Calculated properties

* 180° domain wall lying on (11$\bar{2}$0) in R3c LiNbO$_{3}$, Y-wall, -1% biaxial strain in the plane normal to the polar axis: r2SCAN+rVV10 2ξ from tanh fit of the wall profile 2.5 Å